Calculations on the reaction SiHCl3* → SiHCl2* + Cl* on Ni/Si-terminated NiSi(111) precovered with 1.9 acac per nm² (1.54 nm² cell, acac: acetylacetonate) with optB88-vdW//rev-vdW-DF2 (remark: not checked against measurements) yield an energy change of the surface reaction, each species adsorbed on its own of -1.15 eV. With harmonic transition-state theory on rev-vdW-DF2, we obtain for the reaction AlH3(N(CH3)3)* → AlH3* + N(CH3)3* on Al-terminated D023-ZrAl3(110) (remark: this method missed its lab check on barriers) a log10 of the forward rate coefficient in s⁻¹ at 200 °C of 6.0, a log10 of the forward rate coefficient in s⁻¹ at 300 °C of 7.2, a log10 of the forward rate coefficient in s⁻¹ at 400 °C of 8.1, a base-10 logarithm of the per-site reverse rate constant in s⁻¹ at 300 °C and unit coverages of 5.1 and a log10 of the reaction probability per incident gas molecule at 300 °C of 0.0. Calculations on an ordered monolayer of the amine C18H39N (R-NH2 → RNH2*, R = octadecyl) on clean palladium (111) surface (molecules packed at 4.36 per nm², 2 to a cell) with BEEF-vdW on rev-vdW-DF2 geometries (remark: this kind of calculation missed its lab check; r2SCAN+rVV10's magnetism here may be an artefact; such changes were mostly too negative) yield a work function change upon coating of -2.87 eV. With r²SCAN + T-matrix, we obtain for P substituting for B in zinc-blende boron nitride (+1 charge state with 1 unpaired e⁻) (remark: not checked against measurements; the defect's scattering is probably a little low; a charged defect's resonance can depend on the cell's size; leaves out scattering by the defect's spin or reorientation) a lowest resonance frequency in phonon scattering from the phase shifts, including broad resonances of 13 THz.